Computed values

monoclinic HfO2 [P2_1/c, no. 14], carbon–tin defect pair (C_O–Sn_Hf), O site with Hf coordination number 3 and average bond distance 2.08 Å, supercell moment 1 μB for charge +3, 0 μB for charge +2 / HISS (remark: it has rearranged away from the named sites; one charge is never the lowest (negative U); such barriers missed their lab check, and real ones can be far lower) / Eb,n (classical, CC diagram, q = +3 before capture): 1.01 eV / Marcus barrier height for electron trapping at the defect with charge +3: 1.12 eV
amorphous phase of In-Ga-Zn-O with 1:2:1 cation stoichiometry, Ga atom (bonded to 6 O; 3.44 Å from the defect) at an O vacancy holding two H (charge 0; as two H on metals; the missing O was bonded to 2 Ga and 1 Zn; nearest metals Zn at 1.7 Å, Ga at 1.9 Å, Ga at 2.1 Å, Ga at 3.1 Å and Zn at 3.3 Å) / HSE06 on r2SCAN geometries (remark: such values missed their lab check; a learned potential made the glass) / gallium-71 quadrupolar coupling C_Q: -10.7 MHz
surface obtained by adding 1.6 HBr units per nm² to clean Ge(100) with p(2×2) dimer buckling, recoil ejection of Br from the surface, outermost Br atom with 1 Br-Ge bond to the surface, 3.871 eV recoil along the outward surface normal, 1.28 nm² cell, 0 K, single trajectory / r2SCAN molecular dynamics / potential energy change ΔV at 18.39 fs along the trajectory: 0.71 eV / potential energy change ΔV at 38.19 fs along the trajectory: 1.54 eV / potential energy change ΔV at 62.39 fs along the trajectory: 2.23 eV / potential energy change ΔV at 90.99 fs along the trajectory: 2.74 eV / potential energy change ΔV at 128.39 fs along the trajectory: 3.03 eV
amorphous SiO2 with a surface OH density of 4.1 nm⁻², band of the antisymmetric Mo-Cl stretch of Cl bonded to Mo (one mode per cell) at the reacting site after the step O-H* + (O)2MoCl3* → (O)3MoCl2* + HCl (earlier: MoCl5 binds at O-H and loses Cl as HCl, then the grafted group loses Cl as HCl to another O-H), cell area 1.5 nm² / GGA-PBEsol (remark: such values missed their lab check in r2SCAN+rVV10; one small patch, and a learned potential made the glass; the product may have lower forms; less sure, as it couples to atoms that were held) / ν̃_harm: 404 cm⁻¹
cubic Y2O3 [Ia-3], N on O's site next to N on O's site, charge -1, spin 1/2, about C2 symmetry, nucleus: Y with 1 N at 2.29 Å and 5 O at 2.29 to 2.34 Å, 2.29 Å from the atom with the most spin, mean of 2 alike / DD-PBE0 on HSE06 geometries (remark: this charge is never the stable one; the isotropic part lacks core polarization) / isotropic HFCC of ⁸⁹Y: 3.18 MHz / Y-89 axial HFCC b (A∥ = a_iso + 2b): -0.28 MHz
Sb substituting for Cu at the Σ9 (221)[1-10] symmetric tilt grain boundary in fcc Cu, Sb at one atom per 0.39 nm² of GB, loading along the GB normal at 0 K, no Poisson relaxation, 80-site bicrystal cell, narrowest dimension 5.1 Å, GB separation 12 Å, strain from clean bicrystal length L0, σ > 0 in tension / GGA-PBEsol / axial stress at an applied strain of 0%: -4.4 GPa / axial stress at an applied strain of 3%: 2.1 GPa / axial stress at an applied strain of 6%: 6.8 GPa / axial stress at an applied strain of 9%: 10.2 GPa / axial stress at an applied strain of 12%: 12.8 GPa / axial stress at an applied strain of 15%: 14.6 GPa
gaseous InMe3(OMe2), name: (dimethyl ether)trimethylindium / binary-encounter-Bethe (BEB) theory on G0W0 levels//ωB97X-D3(BJ) (remark: this method missed its lab check) / maximum total electron-impact ionization cross section: 22.9 Å²
(0001) face of ruthenium with 25% of its hcp hollows filled by oxygen in a 2×2 superstructure, Cl atom (bonded to Nb; one of 2 alike) of intact adsorbed NbCl5, coverage = 0.99/nm2 / r2SCAN ΔSCF on r2SCAN+rVV10 geometries (remark: not checked against measurements) / ΔEB(Cl 2p3/2) + Φ(adsorbate-free surface), relative to the average over 5 Cl bonded to Nb in gaseous NbCl5: -3.08 eV / initial-state part of the Cl 2p3/2 shift (relative to Cl bonded to Nb in gaseous NbCl5, a mean over 5 such atoms, after adding the adsorbate-free surface's work function): -0.97 eV / final-state (screening) part of the Cl 2p3/2 shift (relative to Cl bonded to Nb in gaseous NbCl5, a mean over 5 such atoms, after adding the adsorbate-free surface's work function): -2.11 eV
monoclinic ZrO2 [P2_1/c, no. 14], scandium–yttrium defect pair (Sc_Zr–Y_Zr), charge -1, spin 1/2, about C1 symmetry, nucleus: O with 3 Zr at 2.06 to 2.18 Å, 2.68 Å from the atom with the most spin / r2SCAN on HSE06 geometries (remark: this charge is never the stable one) / eQV_zz/h at the ¹⁷O nucleus: 1.03 MHz / Voronoi spin population of the atom: 0.074 electrons
wurtzite GaN, platinum at an interstitial site, charge +4, atom: Ga with 4 N at 1.82 to 2.19 Å, 1 Pt at 2.45 Å and 1 Ga at 2.61 Å, 2.5 Å from the defect / HSE06 ΔSCF on r2SCAN geometries (remark: such values missed their lab check, which had only other elements) / Ga 2p binding energy shift with respect to the pristine bulk: 2.61 eV
gaseous Se(SH), name: (sulfanyl)selenium / binary-encounter-Bethe (BEB) theory on G0W0 levels//ωB97X-D3(BJ) (remark: not checked against measurements) / electron-impact total ionization cross section (TICS) at 10 eV: 0.233 Å² / electron-impact total ionization cross section (TICS) at 12 eV: 0.969 Å² / electron-impact total ionization cross section (TICS) at 15 eV: 2.42 Å² / electron-impact total ionization cross section (TICS) at 20 eV: 4.60 Å² / electron-impact total ionization cross section (TICS) at 30 eV: 7.22 Å² / electron-impact total ionization cross section (TICS) at 50 eV: 8.77 Å²
the aqueous cleavage of the Si-O bond of Si(OH)2F-OH by two HF, 3 further explicit waters, etchant at 1 mol/L, its parts already together, an alternative to the lowest path found, associative path / ωB97M-V/C-PCM//B3LYP-D4 (remark: this method missed its lab check) / overall free-energy barrier ΔG‡ (25 °C, largest climb from the reactants or any earlier minimum): 54.7 kJ mol⁻¹